Calculated properties

[rev-vdW-DF2] orthorhombic LuNO2Cl2 (Amm2): volume per atom = 20 Å^3/atom
[r²SCAN+rVV10] monoclinic Na3H3Se2S (P21/m): net magnetic moment μ = 0.0 μ_B/atom
[r2SCAN] cubic Rh3H8 (Pm-3m): crystal density = 7.11 g/cm^3, E_coh = 3.21 eV per atom, total DOS at the Fermi energy = 0.29 per eV per atom
[r2SCAN] Li2Cd2In (P4/mbm): solar absorptance of a flat surface = 19 %, −ε′/ε″ (300 nm) = 2.76, 300 nm reflectivity = 78 %, daylight transmittance at a film thickness of 10 nm = 20 %, absolute reflectance anisotropy between polarizations at 300 nm = 8 points
[r2SCAN] SrAu2O4 (I41/a): static dielectric constant κ = 10
[r2SCAN] tetragonal ScY2S2 (I4/mmm): net magnetic moment μ = 0.0 μ_B/atom
[PBEsol] hexagonal InPt2Sb (P-6m2): phonon-limited resistivity along the most conductive direction at 300 K, including spin-orbit coupling = 8.67 μΩ cm, maximum-to-minimum directional resistivity ratio including the spin-orbit interaction = 2.99, phonon-limited resistivity at 77 K from the Ziman formula, including spin-orbit coupling = 2.31 μΩ cm, phonon-limited temperature coefficient of resistivity α (300 K, SOC included) = 0.345 % per K, Drude momentum relaxation time at T = 300 K including spin–orbit interaction = 11.1 fs, PBEsol+SOC intraband plasma frequency = 6.29 eV
[r2SCAN] rhombohedral TaYC2 (R-3m): volume per atom = 13 Å^3/atom
[r²SCAN+rVV10] trigonal LaLiI2 (P-3m1): net magnetic moment μ = 0.0 μ_B/atom
[r2SCAN] trigonal BiSrNaF6 (P-3): crystal density = 5.86 g/cm^3, signed distance to the hull of all other phases (positive above) = -13 meV atom⁻¹, E_coh = 4.43 eV per atom
[r²SCAN+rVV10] trigonal AsTeI (P3m1): crystal density = 5.72 g/cm^3, signed distance to the hull of all other phases (positive above) = -31 meV atom⁻¹, E_coh = 2.46 eV per atom
[r2SCAN] Cs2Ge2O3 (R-3m): crystal density = 4.57 g/cm^3, signed distance to the hull of all other phases (positive above) = 114 meV atom⁻¹, E_coh = 4.00 eV per atom
[r²SCAN+rVV10] triclinic WSe2O7 (P1): net magnetic moment μ = 0.0 μ_B/atom
[r2SCAN] cubic Nb3As2Se5 (Pm-3m): volume per atom = 19 Å^3/atom
[an independent-particle absorption spectrum (r²SCAN, shifted to G0W0's gap)] triclinic Ta3Sn4AlO13 (P1): birefringence at a wavelength of 285 nm = 0.502, index of refraction at 285 nm = 2.80, theoretical optical absorption edge minus bandgap = 0.57 eV
[r²SCAN+rVV10] trigonal CdLi4P2 (P3m1): formation energy per atom = -0.6 eV per atom